DFT results

VW2HfN2 in P4mm, #99, at 6 GPa; DFT (PBEsol); N(E) within ~0.2 eV of EF 0.405 states/eV per atom
BC8 Sn; DFT (PBEsol); N(E) within ~0.2 eV of EF 0.303 states/eV per atom
Sn3Cu3Ag4 in Amm2, #38, at 10 GPa; r2SCAN meta-GGA; N(E) within ~0.2 eV of EF 0.267 states/eV per atom
TaHfSe4, 2D sheet; r2SCAN meta-GGA; N(E) within ~0.2 eV of EF 0.363 states/eV per atom
AsTaSe4 in Cmmm; DFT (PBE); N(E) within ~0.2 eV of EF 0.277 states/eV per atom
Nb2CO in R-3m, #166, -1% uniaxial strain along [1-100]; DFT (PBE); N(E) within ~0.2 eV of EF 0.289 states/eV per atom; average electron speed at the Fermi level 7.340 10⁵ m/s
beta-AlCo; DFT (PBEsol); N(E) within ~0.2 eV of EF 0.407 states/eV per atom; modulus of rigidity (Hill average) 117.8 GPa; Young's modulus (Voigt–Reuss–Hill average) 294.2 GPa; second-order elastic constant C11 301.5 GPa; second-order elastic constant C12 142.2 GPa; second-order elastic constant C44 153.1 GPa [expt.: Young's modulus 300 GPa (B2, 250 K)]
NbTiSr2O6 in P4/mmm, #123, +1% biaxial strain in the (001) plane; DFT (PBE); N(E) within ~0.2 eV of EF 0.202 states/eV per atom
Ti2AgCu3Al2 in Pm, -4.5% biaxial strain in the (010) plane, other dimensions held; DFT (PBE); N(E) within ~0.2 eV of EF 0.713 states/eV per atom; largest local spin magnetic moment μ_spin 0.000 Bohr magnetons; energy difference ΔE with respect to the unstrained lattice 60.30 meV/atom; average in-plane stress (tensile positive) -15.79 GPa
CoFe7 in P2/m, #10, +1.6% biaxial strain in the (100) plane; DFT (PBE); N(E) within ~0.2 eV of EF 0.746 states/eV per atom; spin polarization near the Fermi level 22.42 %; largest local spin magnetic moment μ_spin 2.488 Bohr magnetons; average in-plane stress (tensile positive) 5.369 GPa
CoGe in R-3m, #166, +1% biaxial strain in the (11-20) plane; DFT (PBEsol); N(E) within ~0.2 eV of EF 0.828 states/eV per atom; average electron speed at the Fermi level 3.476 10⁵ m/s; spin polarization near the Fermi level -20.18 %; largest local spin magnetic moment μ_spin 0.299 Bohr magnetons; energy difference ΔE with respect to the unstrained lattice 2.041 meV/atom; average in-plane stress (tensile positive) 2.782 GPa
PtFeV6 in Pm-3, #200; DFT (PBEsol); N(E) within ~0.2 eV of EF 0.716 states/eV per atom
MnNb2Si6 in C222, #21, +3% biaxial strain in the (001) plane; DFT (PBE); N(E) within ~0.2 eV of EF 0.247 states/eV per atom; spin polarization near the Fermi level -37.77 %; largest local spin magnetic moment μ_spin 1.162 Bohr magnetons; energy difference ΔE with respect to the unstrained lattice 24.42 meV/atom; average in-plane stress (tensile positive) 9.013 GPa
Ti3WCN3 in P3m1, #156; DFT (PBEsol); N(E) within ~0.2 eV of EF 0.657 states/eV per atom
Pt4GeSi3 in Pm, #6, -1% biaxial strain in the (001) plane; DFT (PBE); N(E) within ~0.2 eV of EF 0.245 states/eV per atom; energy difference ΔE with respect to the unstrained lattice 2.503 meV/atom; average in-plane stress (tensile positive) -2.484 GPa
Mg2SbBr in R-3m; DFT (PBE); N(E) within ~0.2 eV of EF 0.071 states/eV per atom